CaAuP (P63/mmc) by r²SCAN → reflectance at 450 nm 43 %, reflectance at 550 nm 48 %, reflectance at 633 nm 48 %, reflectance at 650 nm 46 %